{"compound": "(110)-oriented L10 PdPt surface", "system": "17.5 Å film", "method": "DFT (PBEsol)", "calculated E_gap [eV]": 0.00}
{"compound": "RbLaO₂", "space_group": "#166", "method": "PBE+D3(BJ)", "remark": "doubtful: it includes the strain energy of another functional's geometry", "ΔE_f [eV per atom]": -2.72}